First-principles data

crystal & symmetry & system & method & E_f [eV] \\
\hline
Ga6NP3As2 & Pm & neutral interstitial phosphorus, pure-element reservoirs, 24-atom supercell & HSE & 1.48 \\